DFT results

Compound; Symmetry; System; Method; Remark; Result; observed
ThY3; No. 194; -; r²SCAN; -; "shear modulus 21 GPa; Young's modulus 55 GPa"; -
CdTmCsTe3; No. 63; -; r²SCAN; -; "electron-phonon coupling λ with 0.05 holes per atom in r2SCAN 0.164; logarithmic mean energy of the phonons that couple with 0.05 holes per atom in r2SCAN 6.6 meV; superconducting temperature by anisotropic theory with 0.05 holes per atom in r2SCAN 0.0 K; superconducting temperature with 0.05 holes per atom in r2SCAN 0.0 K"; -
Y2HgO4; P-3m1; -; r²SCAN; -; net moment 0.00 μB/atom; -
AlCuSm; No. 189; wavelength: 555, thickness: 10; GGA-PBEsol; -; "yellowness b* 3; chroma C* 3; share of sunlight that a flat surface absorbs 41 %; transmittance of daylight through a film 10 nm thick 20.9 %; width of the hyperbolic range of photon energy 0.00 eV; contrast of the reflectance between polarisations at 555 nm 8 points"; -
CdBe4Te5; I-4m2; -; r2SCAN+rVV10, harmonic; -; "lowest optical phonon at Γ (negative if imaginary) by r2SCAN 40 cm⁻¹; highest phonon at Γ without the LO shift by r2SCAN 518 cm⁻¹; lowest phonon among the waves that double the cell (negative if imaginary) by r2SCAN 24 cm⁻¹; top of the phonon spectrum by r2SCAN 518 cm⁻¹; mean phonon frequency by r2SCAN 240 cm⁻¹; ratio of the lowest phonon gap's upper edge to its lower (1 if there is no gap) by r2SCAN 1.12"; -
27R-silicon carbide; -; -; r²SCAN; -; "density 3.22 g/cm³; energy above competing phases -299 meV/atom; cohesive energy 6.44 eV/atom"; "density 3.21 g/cm³ (27R); SiC (β (cubic), F-43m): cohesive energy 6.34 eV per atom"
MoWNb; No. 42; -; r²SCAN; -; net moment 0.00 μB/atom; -
Al4Co2Mn; No. 166; -; r²SCAN; -; volume 13.2 Å³/atom; -
Au3Pd2Y3; No. 123; -; r²SCAN; -; "shear modulus 37 GPa; Young's modulus 99 GPa"; -
AlZnPS; No. 160; -; r2SCAN+rVV10, at 300 K with vibrations; -; volume at 300 K with vibrations by r2SCAN 20.03 Å³ per atom; -
ScCuBa2O4; No. 123; -; PBEsol, with HSE06's band energies; -; "acoustic phonons' share of the electrons' resistance, to the nearest 5% 5 %; momentum relaxation time of electrons 9 fs; electron mobility from full matrix elements, along the best axis 10 cm²/(V s); size of the Seebeck coefficient with 10¹⁸ electrons per cm³, by that model 560 μV/K; electrons' density-of-states mass on HSE06's bands 2.38 mₑ; electron mobility in the basal plane, where the crystal is tetragonal, trigonal or hexagonal 10 cm²/(V s)"; -
CdNi2Er2; No. 127; -; isotropic Eliashberg theory in r2SCAN; -; superconducting temperature by isotropic Eliashberg theory 1.0 K; -
Zr2BC; No. 63; -; r²SCAN; -; volume 13.5 Å³/atom; -
Pt5Ba8; No. 38; -; r²SCAN; -; "shear modulus 13 GPa; Young's modulus 34 GPa"; -
PbBa2O3; No. 14; wavelength: 355, thickness: 2000, diameter: 50, bias: 3, gap: HSE06, bands: semilocal, electron mobility: 6, hole mobility: 1; HSE06, with r2SCAN's spin-orbit correction; with an input set by hand; calculated band gap in the photodiode 3.40 eV; -
NiCoSi4; No. 166; -; GGA-PBEsol; -; "shear modulus 81 GPa; Young's modulus 213 GPa"; -
La3ZnSi2; Pnma; -; r2SCAN+rVV10; -; bulk modulus 53 GPa; -
Ti4HfN4; No. 87; -; r2SCAN+DMFT at 600 K with no U on the anions, paramagnetic, from the conductivity under 0.5 eV; -; plasma energy of the conductivity under 0.5 eV by DMFT 4.74 eV; -
Hg3SeS2; No. 9; -; r2SCAN, harmonic; -; "lowest optical phonon at Γ (negative if imaginary) by r2SCAN 20 cm⁻¹; highest phonon at Γ without the LO shift by r2SCAN 271 cm⁻¹; lowest phonon among the waves that double the cell (negative if imaginary) by r2SCAN 15 cm⁻¹; top of the phonon spectrum by r2SCAN 272 cm⁻¹"; -
strontium selenate; No. 88; -; r2SCAN+rVV10; -; bulk modulus 82 GPa; -
Sc2SiTe; No. 141; temperature: 300, mass of: Te, mass: 28.1; Boltzmann equation in the hybrid HSE06, with Te's mass set to 28.1; "without scattering by electrons; metallic, and in good metals electrons carry most of the heat; the lattice part leaves out scattering by electrons, so may be too high"; "lattice thermal conductivity along b at 300 K by the Boltzmann equation in HSE06, with one element's mass changed 16.97 W/(m K); lattice thermal conductivity along c at 300 K by the Boltzmann equation in HSE06, with one element's mass changed 12.08 W/(m K)"; -
gallium orthophosphate; No. 63; temperature: 300, mass of: Ga, mass: 49.4; Boltzmann equation in PET-MAD, on a structure that the potential relaxed and DFT didn't, with Ga's mass set to 49.4; -; "mean lattice thermal conductivity at 300 K by the Boltzmann equation in a learned potential, with one element's mass changed 8.80 W/(m K); lattice thermal conductivity in its best direction at 300 K by the Boltzmann equation in a learned potential, with one element's mass changed 11.22 W/(m K); lattice thermal conductivity in its worst direction at 300 K by the Boltzmann equation in a learned potential, with one element's mass changed 6.10 W/(m K); ratio of the best direction's lattice thermal conductivity to the worst's at 300 K by the Boltzmann equation in a learned potential, with one element's mass changed 1.84; mean lattice thermal conductivity with one isotope of each element at 300 K by the Boltzmann equation in a learned potential, with one element's mass changed 8.84 W/(m K); mean width of the phonons, as a share of their frequency, at 300 K by the Boltzmann equation in a learned potential, with one element's mass changed 2.23 %"; -
NiCa2O4; No. 139; -; r²SCAN; -; calculated band gap 0.00 eV; -
Ti3Li2O6; No. 70; -; r²SCAN; -; "contrast of the reflectance between polarisations at 633 nm 0 points; mean ε2 of the transitions between bands from 800 to 2500 nm 6.1; mean absorption of a small sphere in water from 700 to 1350 nm 32.69 μm² per μm³; mean absorption of a small sphere in water from 400 to 700 nm 3.9 μm² per μm³"; -
tetradymite-type Bi2Te2Se; -; temperature: 600, bands: hse06, carriers: electrons, doping: 19; strained cells' levels (r2SCAN, without spin-orbit coupling); -; electrons' deformation potential 4.5 eV; -
In4ZnP4S; No. 160; -; r²SCAN; -; energy of formation -0.46 eV/atom; -
CdBaAsH; No. 129; -; r2SCAN+rVV10; -; "shear modulus 26 GPa; Young's modulus 65 GPa"; -
ScMo2O6; P21/c; -; r²SCAN; -; "density 5.42 g/cm³; energy above competing phases 32 meV/atom; cohesive energy 6.15 eV/atom; states at Fermi level 0.32 per eV per atom"; -
V4MgCu3O14; No. 1; temperature: 300; HSE; without scattering by spins; "lattice thermal conductivity in its best direction at 300 K by the Boltzmann equation in HSE06 2.52 W/(m K); mean lattice thermal conductivity with one isotope of each element at 300 K by the Boltzmann equation in HSE06 2.01 W/(m K); lattice thermal conductivity along a at 300 K by the Boltzmann equation in HSE06 1.97 W/(m K); lattice thermal conductivity along b at 300 K by the Boltzmann equation in HSE06 1.83 W/(m K); lattice thermal conductivity along c at 300 K by the Boltzmann equation in HSE06 2.51 W/(m K)"; -
Sr3Al2Ge4; C2/m; -; G0W0@r2SCAN; -; "lifetime of electrons at 2 eV by G0W0 14.5 fs; inelastic mean free path of electrons at 2 eV by G0W0 6.3 nm; inelastic mean free path of electrons at 5 eV by G0W0 1.18 nm; lifetime of holes at 2 eV by G0W0 13.3 fs; inelastic mean free path of holes at 2 eV by G0W0 4.8 nm"; -
Heusler AlMnPd2; -; -; r2SCAN, from the optical spectrum; -; plasma energy of the free electrons 7.38 eV; -
BaBi2O4; C2/m; -; HSE; -; calculated band gap 3.77 eV; -